{"compound": "bare Ru(0001)", "system": "C atom (bonded to H, N and C, and to Ru of the surface; one of 2 alike) of intact adsorbed imidazole, coverage 0.99 per nm²", "method": "PBEsol ΔSCF on r²SCAN+rVV10 geometries", "remark": "not checked against measurements", "core-level C 1s binding-energy shift (relative to C bonded to H, C and N in gaseous imidazole, 1.37 and 1.37 Å from its heavy neighbours, after adding the adsorbate-free surface's work function) [eV]": -0.73}
{"compound": "defect complex of an oxygen vacancy and an added hydrogen atom near the a-SiO₂/a-InGaZnO₄ heterointerface (model 2)", "system": "1.3 Å into the amorphous InGaZnO4 from interface 2", "method": "HISS", "remark": "one site in one model; a lower structure may be missing; the passivant doesn't stay bonded at the defect; its depth differs with its charge; not checked against measurements", "binding energy (positive if bound) relative to a free H atom (Fermi level at the VBM of amorphous InGaZnO4) [eV]": 6.68, "binding energy (positive if bound) relative to a free H atom (Fermi level at mid-gap of amorphous InGaZnO4) [eV]": 4.90}